First-principles data

Formula, Space group, Case, Functional, Remark, Principal ⁵⁷Fe hyperfine value (smallest in size) [MHz], Principal ⁵⁷Fe hyperfine value (middle in size) [MHz], Principal ⁵⁷Fe hyperfine value (largest in size) [MHz], Core-polarization part of the isotropic ⁵⁷Fe hyperfine coupling [MHz]
β-silicon nitride, -, "Fe_i, charge 0, spin 1, about S6 symmetry, nucleus: Fe with 6 N at 2.47 to 2.48 Å and 6 Si at 2.77 Å, part of the defect and with the most spin", hybrid DFT (HSE06), "transition-metal guests' couplings missed their lab check; the orbital term is left out, and may be large", -82.7, -82.7, -86.3, -39.0
IGZO, "P2/m, #10", "Fe_Ga, Ga and Zn ordered in rows, charge 0, spin 5/2, about Cs symmetry, nucleus: Fe with 5 O at 1.89 to 2.17 Å, part of the defect and with the most spin", hybrid DFT (HSE06), "transition-metal guests' couplings missed their lab check; the orbital term is left out, and may be large", -19.5, -19.7, -19.9, -29.1
baddeleyite-type hafnia, -, "Fe_Hf, charge +1, spin 5/2, about C1 symmetry, nucleus: Fe with 6 O at 1.80 to 2.21 Å, part of the defect and with the most spin", hybrid DFT (HSE06), "transition-metal guests' couplings missed their lab check; the orbital term is left out, and may be large", -6.45, -13.4, -13.9, -25.5
diamond cubic silicon, -, "Fe_i-In_Si pair, charge 0, spin 3/2, about C2v symmetry, nucleus: Fe with 9 Si at 2.42 to 2.81 Å and 1 In at 2.74 Å, part of the defect and with the most spin", hybrid DFT (HSE06), "transition-metal guests' couplings missed their lab check; the orbital term is left out, and may be large", -10.5, -12.5, -18.2, -29.7
4H-silicon carbide, "P6_3mc, #186", "Fe_i, 4H polytype, charge 0, spin 1, about C3v symmetry, nucleus: Fe with 4 C at 1.83 to 2.05 Å and 6 Si at 2.21 to 2.33 Å, part of the defect and with the most spin", hybrid DFT (HSE06), "transition-metal guests' couplings missed their lab check; the orbital term is left out, and may be large", -5.71, -16.8, -16.8, -26.4